Computed values

At the transition-state theory on rev-vdW-DF2 with r²SCAN+rVV10's prefactor level, a lone Mn adatom on biaxially stretched graphene (3% tensile strain) (remark: the same calculation in r2SCAN+rVV10 missed its lab check on barriers; a closer site of lower spin may have been missed) shows a rate per path of hopping in the easiest direction (25 °C) of 1.2e+11 s⁻¹.

At the transition-state theory on r²SCAN+rVV10 level, a single Ir adatom on monolayer 1T-ZrS2 (remark: this method missed its lab check on barriers; the search for paths was incomplete; the prefactor is assumed, and may be tenfold off) shows a rate per path of hopping in the easiest direction (25 °C) of 7400 s⁻¹, a rate per path of hopping in the easiest direction (100 °C) of 570000 s⁻¹, a rate per path of hopping in the easiest direction (250 °C) of 8.9e+07 s⁻¹ and a rate per path of hopping in the easiest direction (400 °C) of 1.6e+09 s⁻¹.

At the transition-state theory on PBEsol level, a single Zn adatom on Hf(0001) (remark: the same calculation in r2SCAN+rVV10 missed its lab check on barriers) shows a rate per path of hopping in the easiest direction (25 °C) of 4.2e+09 s⁻¹, a rate per path of hopping in the easiest direction (100 °C) of 1.5e+10 s⁻¹ and a rate per path of hopping in the easiest direction (250 °C) of 6.2e+10 s⁻¹.

According to transition-state theory on PBEsol, a single W adatom on V(110) (remark: the same calculation in r2SCAN+rVV10 missed its lab check on barriers) has a rate per path of hopping in the easiest direction (25 °C) of 3.4e+06 s⁻¹, a rate per path of hopping in the easiest direction (100 °C) of 4.7e+07 s⁻¹, a rate per path of hopping in the easiest direction (250 °C) of 9.3e+08 s⁻¹ and a rate per path of hopping in the easiest direction (400 °C) of 4.9e+09 s⁻¹.

According to transition-state theory on PBEsol, Al_1 on Zr(0001) (remark: the same calculation in r2SCAN+rVV10 missed its lab check on barriers) has a rate per path of hopping in the easiest direction (25 °C) of 8.9e+10 s⁻¹ and a rate per path of hopping in the easiest direction (100 °C) of 1.9e+11 s⁻¹.

At the transition-state theory on PBEsol with r²SCAN+rVV10's prefactor level, a single Na adatom on Si(100)-(2×1), with one H on each dimer atom (remark: the same calculation in r2SCAN+rVV10 missed its lab check on barriers; only a scale, as the barrier is under 3 kT) shows a rate per path of hopping in the easiest direction (25 °C) of 1.5e+11 s⁻¹, a rate per path of hopping in the easiest direction (100 °C) of 2.1e+11 s⁻¹, a rate per path of hopping in the easiest direction (250 °C) of 3.1e+11 s⁻¹ and a rate per path of hopping in the easiest direction (400 °C) of 3.9e+11 s⁻¹.

According to transition-state theory on PBEsol with r²SCAN+rVV10's prefactor, a single Ag atom adsorbed on monolayer 1T-PtS2 (remark: the same calculation in r2SCAN+rVV10 missed its lab check on barriers) has a rate per path of hopping in the easiest direction (25 °C) of 8e+08 s⁻¹, a rate per path of hopping in the easiest direction (100 °C) of 3.6e+09 s⁻¹, a rate per path of hopping in the easiest direction (250 °C) of 2e+10 s⁻¹ and a rate per path of hopping in the easiest direction (400 °C) of 5.2e+10 s⁻¹.

At the transition-state theory on PBEsol with r²SCAN+rVV10's prefactor level, a single Ir adatom on Pt(111) under 3% of biaxial compression (remark: not checked against measurements) shows a rate per path of hopping in the easiest direction (25 °C) of 2.6e+08 s⁻¹, a rate per path of hopping in the easiest direction (100 °C) of 1.5e+09 s⁻¹, a rate per path of hopping in the easiest direction (250 °C) of 1e+10 s⁻¹ and a rate per path of hopping in the easiest direction (400 °C) of 3e+10 s⁻¹.

According to transition-state theory on rev-vdW-DF2 with r²SCAN+rVV10's prefactor, a single In adatom supported on a MoTe2 monolayer sheet (remark: the same calculation in r2SCAN+rVV10 missed its lab check on barriers; the program warned about an electronic state; only a scale, as the barrier is under 3 kT) has a rate per path of hopping in the easiest direction (100 °C) of 1.1e+11 s⁻¹, a rate per path of hopping in the easiest direction (250 °C) of 2.4e+11 s⁻¹ and a rate per path of hopping in the easiest direction (400 °C) of 3.6e+11 s⁻¹.

At the transition-state theory on RPBE with r²SCAN+rVV10's prefactor level, an isolated cobalt adatom on the (111) surface of gold subjected to 1.5% tensile biaxial strain (remark: not checked against measurements) shows a rate per path of hopping in the easiest direction (25 °C) of 1.5e+11 s⁻¹.

At the transition-state theory on r²SCAN+rVV10 level, a V monomer on Cu(100) (remark: this method missed its lab check on barriers) shows a rate per path of hopping in the easiest direction (25 °C) of 180000 s⁻¹, a rate per path of hopping in the easiest direction (100 °C) of 5.3e+06 s⁻¹, a rate per path of hopping in the easiest direction (250 °C) of 2.4e+08 s⁻¹ and a rate per path of hopping in the easiest direction (400 °C) of 2e+09 s⁻¹.

At the transition-state theory on r²SCAN+rVV10 level, isolated Al(ads) on biaxially strained Ru(0001) (ε = −3%, compressive) (remark: not checked against measurements; only a scale, as the barrier is under 3 kT) shows a rate per path of hopping in the easiest direction (400 °C) of 2.9e+11 s⁻¹.

According to transition-state theory on r²SCAN+rVV10, an isolated platinum adatom on the (110) surface of molybdenum subjected to 3% tensile biaxial strain (remark: not checked against measurements) has a rate per path of hopping in the easiest direction (25 °C) of 410 s⁻¹, a rate per path of hopping in the easiest direction (100 °C) of 31000 s⁻¹, a rate per path of hopping in the easiest direction (250 °C) of 4.3e+06 s⁻¹ and a rate per path of hopping in the easiest direction (400 °C) of 6.6e+07 s⁻¹.

According to transition-state theory on PBEsol, In_1 on Pd(100) (remark: the same calculation in r2SCAN+rVV10 missed its lab check on barriers) has a rate per path of hopping in the easiest direction (25 °C) of 21 s⁻¹, a rate per path of hopping in the easiest direction (100 °C) of 3900 s⁻¹, a rate per path of hopping in the easiest direction (250 °C) of 1.4e+06 s⁻¹ and a rate per path of hopping in the easiest direction (400 °C) of 3.9e+07 s⁻¹.

According to transition-state theory on PBEsol with r²SCAN+rVV10's prefactor, a single F adatom on Os(0001) (remark: the same calculation in r2SCAN+rVV10 missed its lab check on barriers) has a rate per path of hopping in the easiest direction (25 °C) of 1.8e+09 s⁻¹, a rate per path of hopping in the easiest direction (100 °C) of 8.9e+09 s⁻¹, a rate per path of hopping in the easiest direction (250 °C) of 5.4e+10 s⁻¹ and a rate per path of hopping in the easiest direction (400 °C) of 1.5e+11 s⁻¹.

According to transition-state theory on rev-vdW-DF2 with r²SCAN+rVV10's prefactor, a single Na atom adsorbed on monolayer 1T-SnS2 (remark: the same calculation in r2SCAN+rVV10 missed its lab check on barriers; only a scale, as the barrier is under 3 kT) has a rate per path of hopping in the easiest direction (250 °C) of 2.2e+11 s⁻¹ and a rate per path of hopping in the easiest direction (400 °C) of 3.8e+11 s⁻¹.